Mn substituting for Al at the Σ3 (112)[1-10] symmetric tilt grain boundary in CsCl-type RuAl, 1.15 solute atoms per nm² by r²SCAN (remark: not checked against measurements) → segregation energy from the same sort of site in bulk RuAl (negative if bound) at the most stable site -0.11 eV